Simulation summary

subsurface phosphorus occupying an interstitial position in Pd(100), 1.6 P atoms/nm², most stable site up to 2.15 Å deep; BEEF-vdW on rescaled rev-vdW-DF2 geometries (remark: the same calculation in rev-vdW-DF2 missed its lab check on pure metals; a host atom moved far off its site; metastable, as a structure with a displaced host atom lies lower); absorption energy (P taken from gaseous PH3 minus 3/2 H2, negative if exothermic): -1.88 eV; energy relative to P on the surface: 0.70 eV
MoN(0001)/w-Al0.86Sc0.14N(0001)/MoN(0001) junction in short circuit with N termination of both electrodes, 8 cation planes thick, ordered alloy with zigzag chains of the rarer cation, NiAs-type MoN strained to fit the film, abrupt single-domain model; RPBE on r2SCAN+rVV10 geometries (remark: not checked against measurements; an electrode reconstructed; sensitive to spin); out-of-plane electric field in the film (negative if it opposes the polarization): 3.9 MV/cm
Si–O bond-breaking reaction of HF with the gallium silicate cluster SiF3-OGa(OH)2(H2O) in water, 3 further explicit waters, etchant at 1 mol/L, associative path; LC-ωPBE-D3(BJ)/SMD//B3LYP-D4 (remark: this method missed its lab check; includes the metal's uptake of water; the metal may hold too few waters; forms with a further bridge, which can be much lower, were left out); Gibbs energy of the reactant complex relative to the separated reactants (25 °C): -11.3 kJ/mol; Gibbs energy of the first transition state relative to the separated reactants (Si-F forms, 25 °C): 11.2 kJ/mol; Gibbs energy of the first intermediate relative to the separated reactants (adduct, 25 °C): -18.3 kJ/mol; Gibbs energy of the second transition state relative to the separated reactants (H transfer, 25 °C): -15.3 kJ/mol; Gibbs energy of the second intermediate relative to the separated reactants (adduct, 25 °C): -17.0 kJ/mol; Gibbs energy of the third transition state relative to the separated reactants (Si-O forms, 25 °C): 4.5 kJ/mol
Li substituting for Cu in amorphous Cu50Zr50, mean over sites; r²SCAN (remark: not checked against measurements; a learned potential made the glass); substitution energy (against bulk Li and bulk Cu): 1.07 eV
Si2H6 coadsorbed with acac on Ir(211) (acac preadsorbed at 1.6 nm⁻²), 1.82 nm² cell, acac: acetylacetonate; rev-vdW-DF2 (remark: it may split as it lands; the layer has a lower arrangement that the search missed); longest Si-H bond length within the adsorbate: 1.50 Å; Si-Si bond length within the adsorbate: 2.35 Å
Si-O bond breaking by F⁻(aq) in SiO2 modeled as a Si(OH)2F-OSi(OH)3 cluster, 6 further explicit waters, etchant at 1 mol/L, associative path; PBE0-D3(BJ)/SMD//B3LYP-D4 (remark: this method missed its lab check; the change with temperature is unreliable); log10 of the Eyring rate per bond in s⁻¹ (80 °C, 1 mol/L of etchant): 3.4
α-cristobalite SiO2(101) with 4.9 single silanols per nm², reaction O-H* + SiMe2Cl2 → O-SiMe2Cl* + HCl (first ligand exchange), 1.63 nm² cell; r2SCAN+rVV10; highest occupied level of the slab (after the step, with any gaseous product gone, relative to vacuum): -7.64 eV; lowest unoccupied level of the slab (after the step, with any gaseous product gone, relative to vacuum): -1.24 eV; change in the cell's outward dipole (after the step, with any gaseous product gone, from the surface before the step): 0.34 e Å
amorphous In-Ga-Zn oxide (In:Ga:Zn = 1:3:2), O atom (bonded to 3 Ga and 1 Zn; 3.07 Å from the defect) at an O vacancy holding one H (charge +1; as H on metal; the missing O was bonded to 1 Ga and 3 Zn; nearest metals Zn at 1.9 Å, Zn at 1.9 Å, Ga at 2.4 Å, Zn at 3.0 Å and Ga at 3.4 Å); r²SCAN (remark: not checked against measurements; a learned potential made the glass; without the cell's charged background, about 0.2 eV higher per unit of positive charge; with the core hole its sign may differ); initial-state O 1s binding-energy shift (relative to its element's mean in the defect-free film): 0.25 eV; initial-state O 1s binding-energy shift (relative to the same atom without the defect): -0.02 eV